DFT results

| formula | symmetry | case | theory | result |
|---|---|---|---|---|
| Y₃PTe₂ | C2/m | (10-1) facet, top layer Y, then YPTe₂ | r²SCAN+rVV10 | γ_surf 0.72 J m⁻² |
| VWO4 | Cmmm | (100) surface, ending in O over VWO2 | DFT-r2SCAN | mean in-plane tensile surface stress 2.3 N/m |